ordered MgS$_{0.5}$Se$_{0.5}$ (space group R-3m), -1% biaxial strain parallel to (0001)
functional: GW (G0W0 from PBE)
calculated minimum direct band gap: 4.093 eV

As2 O7 Sc2 Sr1 (space group R32)
functional: r²SCAN
calculated minimum direct band gap: 4.698 eV

Rh2In2Sn (space group P-3m1), +3% biaxial strain in the (0001) plane
functional: HSEsol
average DOS within approximately ±0.2 eV of the Fermi level: 0.362 states/eV per atom
E(ε) − E(0): 27.03 meV atom⁻¹
mean in-plane stress (negative in compression): 7.495 GPa

Be3MgSeTe3 (space group R3m)
functional: r²SCAN
calculated minimum direct band gap: 2.110 eV

ordered In$_{0.5}$Ga$_{0.25}$Al$_{0.25}$P (space group P-4m2)
functional: HSE
calculated energy gap: 2.2 eV
expt.: In0.5Ga0.25Al0.25P (alloy, F-43m): band gap 2.25 eV (disordered alloy, at direct-indirect crossover composition)

ordered In$_{1.5}$Al$_{1.5}$NSb$_{2}$ (space group P3m1)
functional: LDA
E$_{f}$: 0.0 eV/atom

CdHg4Zn3Te8 (space group R3m)
functional: GGA-PBEsol
remark: without LO-TO splitting
highest Γ-point phonon frequency: 184 cm^-1

K2HfWO6 (space group Fm-3m)
functional: PET-MAD-S 1.6 (machine-learned potential)
bulk elastic modulus: 171 GPa